We ran rev-vdW-DF2 on cyclo[CH2CH2CH2CH2CHCH]_ads → cyclo[CH2CH2CH2CHCHCH]_ads + H_ads at the copper (111) surface (remark: this method missed its lab check) and found that its forward activation barrier from the adsorbed reactant is 1.05 eV and its transition-state energy relative to the gas-phase reactant is 0.44 eV. We ran PBEsol on HSE06 geometries on the B_Si–Cr_i center in c-Si (charge +1, spin 2, about Cs symmetry, nucleus: Si with 1 B at 2.19 Å, 3 Si at 2.38 to 2.45 Å and 1 Cr at 2.61 Å, 2.61 Å from the atom with the most spin) and found that its net unpaired spin inside the atomic Voronoi polyhedron is 0.059 electrons. We ran rev-vdW-DF2//r2SCAN+rVV10 on the CHF3 + bare siloxane-terminated α-quartz SiO2(0001) system (coverage 0.70 × 10¹⁴ cm⁻², molecular state) (remark: not checked against measurements) and found that its E_ads (negative for stable adsorption) is -0.21 eV. We ran DFT-PBEsol on interstitial O at the asymmetric 40.5° grain boundary (5 -14 3)/(-5 -13 6) (Σ23) in bcc Mo (site ranked 17 of 86 from the most stable by a learned potential, 0.66 solute atoms per nm²) (remark: not checked against measurements) and found that its energy of segregation from the most favorable bulk Mo site (negative for exothermic segregation) is -2.08 eV. We ran r2SCAN+rVV10 on monoclinic (P21/c) HfO2 with Al on 12.5% of the cation sites and compensating vacancies on 3.12% of the O sites, with the dopants clustered on neighbouring sites (fully relaxed Hf28Al4O62 supercell) (remark: not checked against measurements) and found that its direction-averaged optical permittivity is 4.39. We ran DFT-HSE06 on Cu on Hf's site in HfZrO4 (space group Pc) (polar orthorhombic phase, Hf and Zr in alternate (001) planes, charge +1, spin 2, about C1 symmetry, nucleus: Hf with 7 O at 2.09 to 2.21 Å, 3.82 Å from the atom with the most spin) (remark: this charge is never the stable one; a lower, rearranged state exists) and found that its net unpaired spin inside the atomic Voronoi polyhedron is -0.013 electrons, its PAW-sphere s spin population of the atom is -0.001 electrons, its atomic p spin population ρ_p (PAW sphere) is -0.001 electrons and its d-orbital spin population in the atom's PAW sphere is -0.013 electrons. We ran r2SCAN-D4//ωB97X-D3(BJ) on TeH(SiH3) → Te(SiH3) + H (gas phase) (remark: not checked against measurements) and found that its bond dissociation energy at 0 K is 2.67 eV. We ran PBEsol on rescaled r2SCAN geometries on brittle cleavage along a (0001) sheet of Cu solutes occupying Ru lattice sites in Ru (space group P6_3/mmc) (Cu areal density 3.95 nm⁻², i.e. 1 per 4 in-plane primitive cells, uncharged cell, interlayer spacing 2.13 Å at the cut) (remark: not checked against measurements) and found that its relaxed work of separation W_sep (both surfaces combined) is 5.46 J m-2. We ran DFT-PBEsol on Os (space group P63/mmc) (r2SCAN structure) and found that its mean Fermi velocity v_F is 8.18 ×10⁵ m/s. We ran DFT-PBEsol on a (110) superlattice of rutile TiO2 and ZrO2 (2 and 1 cation planes in turn, stress-free, space group P-1, the ideal rutile cell's axes a ≤ b) (remark: the same calculation in PBEsol on the r2SCAN+rVV10 structure missed its lab check; the rutile cell can't hold a distortion that may lower it) and found that its ε_∞,aa is 5.86, its clamped-ion permittivity along the b axis is 5.80 and its optical dielectric constant along the c axis is 6.95. When a C atom (in C6H4N3; bonded to N and 2 C; one of 2 alike) of reacted benzotriazole (split into C6H4N3 (on Zr) and H (on O)) on OH-terminated m-ZrO2(-111) (4.5 bridging OH nm⁻²) (adsorbate coverage of 0.75 per nm²) is calculated with PBEsol ΔSCF on r2SCAN+rVV10 geometries (remark: not checked against measurements; other products may be lower), the core-level C 1s binding-energy shift (relative to C bonded to N and 2 C in gaseous benzotriazole, 1.36, 1.39 and 1.41 Å from its heavy neighbours) is -1.60 eV. We ran DFT-HSE06 on the point defect Zn_Ge in GeSi3 (space group P-4m2) (ordered structure, atoms exchanged with the bulk elements) (remark: not checked against measurements) and found that its formation energy with the Fermi level at midgap is 1.96 eV, its favored charge state for the Fermi level at the gap center is -1 e, its defect formation energy ΔH_D,q (q = 0, E_F = E_V) is 2.17 eV, its defect formation energy ΔH_D,q (q = -1, E_F = E_V) is 2.42 eV and its defect formation energy ΔH_D,q (q = -2, E_F = E_V) is 3.03 eV. When an In atom (with a share of the trapped electrons; neighbours O at 2.14, 2.16, 2.45 and 2.48 Å; nearest metal In at 2.97 Å; 2.95 Å from the defect) at interstitial H (charge -1; as a hydroxyl; nearest metals Zn at 2.5 Å, In at 2.8 Å, Ga at 2.9 Å, In at 2.9 Å and Ga at 3.5 Å) in amorphous InGaZnO4 with a low mass density of 4.75 g cm⁻³ is calculated with DFT-r2SCAN (remark: not checked against measurements; a learned potential made the glass; it may ionize in a larger cell; metals trap two of the electrons, and in HSE06 such forms are almost never as stable as charge +1; includes a lasting rearrangement of the glass; without the cell's charged background, about 0.2 eV higher per unit of positive charge; with the core hole its sign may differ), the In 1s XPS binding energy shift (initial-state approximation) referenced to the mean of all In sites in the defect-free film is 0.21 eV and the initial-state In 1s core-level binding energy shift relative to the same atom in the defect-free structure is -0.20 eV. We ran LC-ωPBE-D3(BJ)/SMD//B3LYP-D4 on the acidic hydrolysis of Si(NHSiH3)2(OH)-OSiH3 (a SiON cluster model) at the Si-O bond by H3O⁺ in aqueous solution (microsolvated by 3 extra waters, 1 mol/L etchant, associative route) (remark: this method missed its lab check) and found that its Gibbs energy ΔG at 25 °C of the third intermediate (an adduct) referenced to infinitely separated reactants is 28.3 kJ mol⁻¹, its relative Gibbs energy of TS4 (2 H transfers, 25 °C, separated reactants taken as zero) is 49.0 kJ mol⁻¹, its ΔG(INT4) vs. separated reactants (adduct, 25 °C) is 43.1 kJ mol⁻¹, its Gibbs energy change from the separated reactants to the fifth transition state (Si–O bond rupture) at 25 °C is 59.6 kJ mol⁻¹ and its Gibbs free energy change from the separated reactants to the product complex at 25 °C is 12.6 kJ mol⁻¹. We ran PBEsol + transition-state theory with r2SCAN vibrations on VSi2 (space group P6222) (0.2 at.% excess V) (remark: the same calculation in r2SCAN missed its lab check on diffusion in compounds; leaves out a mechanism that could be faster; a lower path may exist) and found that its E_a of Si net-transport diffusivity (not tracer) at 300 °C, ⊥ c is 2.11 eV, its log10 of the mass-transport (not tracer) diffusion coefficient of Si in cm²/s at 100 °C in the basal plane is -30.9, its log10 of the mass-transport (not tracer) diffusion coefficient of Si in cm²/s at 300 °C in the basal plane is -21.0 and its log10 of the mass-transport (not tracer) diffusion coefficient of Si in cm²/s at 400 °C in the basal plane is -18.2. When one Na atom adsorbed on 4% biaxially tensile-strained free-standing monolayer h-BN with a single B vacancy (as adsorbed) is calculated with r2SCAN+rVV10, the Q_B(Na) is 0.89 e, the atomic moment of sodium by Hirshfeld analysis is 0.01 Bohr magnetons, the total spin moment of the cell is 2 Bohr magnetons and the r_min(Na–N) is 2.34 angstrom. We ran RPBE on r2SCAN geometries on the antiphase boundary on (112) in RuSi (space group Pm-3m) (with a shift of 1/2[11-1], after sliding sideways from the ideal structure) (remark: the same calculation in r2SCAN missed its lab check) and found that its fault energy per unit area is 856 mJ/m². When the precursor complex for gas-phase formation of W(SiH2ClO)ClF4 by addition of WOF4 and SiH2Cl2 (singlet state) is calculated with ωB97M-V//ωB97X-D3(BJ) (remark: not checked against measurements), the H − H(separated reactants) at 298 K is -29.1 kJ mol⁻¹. We ran HSE06 on r2SCAN+rVV10 geometries on polar Pca2₁ orthorhombic HfO2 ((111) film, -3% epitaxial strain) (remark: not checked against measurements) and found that its calculated band gap E_g is 6.1 eV. When the gas-phase reaction Si(NMe2)3(OiPr) → SiH(NMe2)3 + Me2CO is calculated with r2SCAN-D4//PBE0-D3(BJ) (remark: not checked against measurements), the enthalpy change of the reaction at 298 K is 168.6 kJ mol⁻¹. We ran LAK on r2SCAN geometries on an O atom (bonded to 2 Ga and 1 Zn; to 1 Ga and 3 Zn without the defect; 1.63 Å from the defect) at an O vacancy (charge +2; the missing O was bonded to 1 In, 1 Ga and 1 Zn; nearest metals Zn at 1.7 Å, Ga at 2.0 Å, In at 2.3 Å, Ga at 2.6 Å and Ga at 2.8 Å) in amorphous In-Ga-Zn-O (In:Ga:Zn = 1:3:2) (remark: such values missed their lab check; a learned potential made the glass) and found that its ¹⁷O quadrupolar coupling constant C_Q is 3.22 MHz. We ran RPBE//rev-vdW-DF2 on the surface dissociation step SiI2CH2CHCH2* + * → SiICH2CHCH2* + I* on Ni/Si-terminated NiSi(111) and found that its forward activation barrier from the adsorbed reactant is 0.11 eV. We ran TASK on r2SCAN geometries on bismuth-doped silicon (Fd-3m) with a substitutional dopant concentration of 3.9×10²⁰ cm⁻³ (0.781 at.%) (periodically doped with neutral impurities, r2SCAN cell parameters from before doping, excluding SOC) (remark: not checked against measurements) and found that its E_F relative to the CB edge is 0.157 eV. When the reaction Ir(EtCp)(chd)* + O* → Ir(cyclo[CH2CHCHCHCHCH])(EtCp)* + OH* on Ir(211) (chd: 1,3-cyclohexadiene) is calculated with harmonic transition-state theory on RPBE//rev-vdW-DF2 (remark: a much lower path may exist), the log10 of the forward rate coefficient in s⁻¹ per surface site at 200 °C, for unit coverages of the reactants is -10.1, the log10 of the forward rate coefficient in s⁻¹ per surface site at 300 °C, for unit coverages of the reactants is -6.2, the log10 of the forward rate coefficient in s⁻¹ per surface site at 400 °C, for unit coverages of the reactants is -3.4 and the log10 k_b (s⁻¹ per site, unit coverages) at 300 °C is -14.3. When AlF adsorbed on the Al-terminated Al3Ta(110) surface is calculated with rev-vdW-DF2 (remark: this method missed its lab check), the adsorption energy (negative values indicate binding) is -1.27 eV and the formation energy referenced to solid Al and gas-phase HF and H2 is -1.22 eV. When fluorine interstitial defect in a-In-Zn-O, In/Zn = 1/1 (site occupied as fluoride at defect charge -1, F bound 2.02 Å from In and 2.05 Å from Zn, electron chemical potential at the CBM, ½F2 reference state) is calculated with DFT-HSE06 (remark: a learned potential made the glass; not checked against measurements; one site in one model), the E_form, charge state -1 is -2.29 eV. When PhEt adsorbed on hydroxylated α-Al2O3(0001), with 15.3 bridging OH per nm² (coverage 0.73 × 10¹⁴ cm⁻², molecular state) is calculated with r2SCAN+rVV10, the adsorption-induced deformation energy of the surface is 0.03 eV, the E_def(adsorbate) is 0.04 eV, the ΔE_int of the deformed adsorbate and slab is -0.75 eV and the nonlocal vdW term of the adsorption energy is -0.44 eV. When bis(cyclopentadienyl)ruthenium adsorbed on TiN(111) with a full monolayer of O at the next-layer N lattice sites and 1/3 ML H bonded to O (simulation cell cross-section 0.93 nm²) is calculated with transition-state theory on r2SCAN+rVV10 (remark: not checked against measurements), the Arrhenius E_des for intact molecular desorption at 250 °C is 0.84 eV, the log10(ν_des / s⁻¹) for desorption of the intact molecule at 250 °C is 16.6, the log10 k_des (k_des in s⁻¹) for desorption of the intact molecule at 150 °C is 6.6, the log10 k_des (k_des in s⁻¹) for desorption of the intact molecule at 250 °C is 8.5, the log10 k_des (k_des in s⁻¹) for desorption of the intact molecule at 350 °C is 9.8 and the log10 k_des (k_des in s⁻¹) for desorption of the intact molecule at 450 °C is 10.7. We ran r2SCAN+rVV10 on rescaled rev-vdW-DF2 geometries on a single Mg_Si defect 5.1 Å beneath the Si-terminated PtSi(011) surface (lattice parameters b < a < c) (remark: the same calculation in rev-vdW-DF2 missed its lab check on pure metals) and found that its energy to replace one silicon atom with magnesium using the elemental solids as reservoirs is -0.54 eV. We ran scalar-relativistic LDA on an isolated pair of neutral Pt and Hg atoms (lowest electronic state found, relative to the separate atoms) (remark: not checked against measurements) and found that its pair potential V(r) at r = 0.45 Å is 8132.1 eV, its pair potential V(r) at r = 0.5 Å is 5637.2 eV, its pair potential V(r) at r = 0.6 Å is 2925.3 eV, its pair potential V(r) at r = 0.7 Å is 1635.1 eV, its pair potential V(r) at r = 0.8 Å is 953.3 eV and its pair potential V(r) at r = 0.9 Å is 574.6 eV. We ran ωB97M-V//ωB97X-D3(BJ) on the gas-phase dissociation SiF4(py)⁻ → SiF3(py) + F⁻ (py: pyridine) (remark: not checked against measurements) and found that its dissociation energy D_0 is 3.32 eV. When an ordered monolayer of the alkyne C10H18 (R-C≡CH → RCC* + ½ H2, R = octyl) on pristine (0001) facet of Co (4.76 molecules/nm², 1 per cell) is calculated with BEEF-vdW on rev-vdW-DF2 geometries (remark: this kind of calculation missed its lab check; such changes were mostly too negative), the work-function modification Δϕ due to the coating is -1.17 eV.